DFT results

1. TcO₂F (Imma, No. 74): r2SCAN Im ε_inter at ħω = 0.5 eV 6.1, Im ε_inter at ħω = 0.75 eV 2.0, Im ε_inter at ħω = 1 eV 5.0, Im ε_inter at ħω = 1.25 eV 7.9, Im ε_inter at ħω = 1.5 eV 5.2, Im ε_inter at ħω = 2 eV 2.8